crystal	case	method	remark	r_min(Sn–O), charge state q = +3 [Å]	displacement of Sn from the lattice site in charge state +3 [Å]
ferroelectric LN	Sn_Nb center	r2SCAN	this charge state isn't settled	1.96	0.37